DFT results

DFT (r2SCAN) run on Ba2InO3Cl (P4/nmm) finished: F_vib including zero-point energy at 50 K = 39 meV atom⁻¹, F_vib including zero-point energy at 100 K = 36 meV atom⁻¹, F_vib including zero-point energy at 200 K = 18 meV atom⁻¹, F_vib including zero-point energy at 298 K = -10 meV atom⁻¹, F_vib including zero-point energy at 600 K = -136 meV atom⁻¹, F_vib including zero-point energy at 1000 K = -361 meV atom⁻¹
DFT (r2SCAN) run on olivine-type NaGdGeO4 finished: F_vib including zero-point energy at 50 K = 62 meV atom⁻¹, F_vib including zero-point energy at 100 K = 61 meV atom⁻¹, F_vib including zero-point energy at 200 K = 50 meV atom⁻¹, F_vib including zero-point energy at 298 K = 31 meV atom⁻¹, F_vib including zero-point energy at 600 K = -63 meV atom⁻¹, F_vib including zero-point energy at 1000 K = -243 meV atom⁻¹
DFT (r2SCAN) run on SrZnO2 (R-3m) finished: F_vib including zero-point energy at 50 K = 51 meV atom⁻¹, F_vib including zero-point energy at 100 K = 48 meV atom⁻¹, F_vib including zero-point energy at 200 K = 32 meV atom⁻¹, F_vib including zero-point energy at 298 K = 8 meV atom⁻¹, F_vib including zero-point energy at 600 K = -105 meV atom⁻¹, F_vib including zero-point energy at 1000 K = -313 meV atom⁻¹
DFT (r2SCAN) run on As1 Ca4 O1 P1 (I4mm) finished: F_vib including zero-point energy at 50 K = 37 meV atom⁻¹, F_vib including zero-point energy at 100 K = 34 meV atom⁻¹, F_vib including zero-point energy at 200 K = 18 meV atom⁻¹, F_vib including zero-point energy at 298 K = -9 meV atom⁻¹, F_vib including zero-point energy at 600 K = -133 meV atom⁻¹, F_vib including zero-point energy at 1000 K = -355 meV atom⁻¹
r2SCAN+rVV10 run on 1T-SiTe2 (P-3m1) finished: F_vib including zero-point energy at 50 K = 26 meV atom⁻¹, F_vib including zero-point energy at 100 K = 20 meV atom⁻¹, F_vib including zero-point energy at 200 K = -4 meV atom⁻¹, F_vib including zero-point energy at 298 K = -39 meV atom⁻¹, F_vib including zero-point energy at 600 K = -191 meV atom⁻¹, F_vib including zero-point energy at 1000 K = -452 meV atom⁻¹
DFT (r2SCAN) run on F1 O4 Se1 Y1 (C2/m) finished: F_vib including zero-point energy at 50 K = 69 meV atom⁻¹, F_vib including zero-point energy at 100 K = 67 meV atom⁻¹, F_vib including zero-point energy at 200 K = 56 meV atom⁻¹, F_vib including zero-point energy at 298 K = 38 meV atom⁻¹, F_vib including zero-point energy at 600 K = -55 meV atom⁻¹, F_vib including zero-point energy at 1000 K = -231 meV atom⁻¹
DFT (r2SCAN) run on ordered Na2AgAs0.5P0.5 (Amm2) finished: F_vib including zero-point energy at 50 K = 25 meV atom⁻¹, F_vib including zero-point energy at 100 K = 20 meV atom⁻¹, F_vib including zero-point energy at 200 K = -3 meV atom⁻¹, F_vib including zero-point energy at 298 K = -38 meV atom⁻¹, F_vib including zero-point energy at 600 K = -187 meV atom⁻¹, F_vib including zero-point energy at 1000 K = -445 meV atom⁻¹
DFT (r2SCAN) run on Mg(OH)F (Pnma) finished: F_vib including zero-point energy at 50 K = 128 meV atom⁻¹, F_vib including zero-point energy at 100 K = 127 meV atom⁻¹, F_vib including zero-point energy at 200 K = 122 meV atom⁻¹, F_vib including zero-point energy at 298 K = 110 meV atom⁻¹, F_vib including zero-point energy at 600 K = 43 meV atom⁻¹, F_vib including zero-point energy at 1000 K = -96 meV atom⁻¹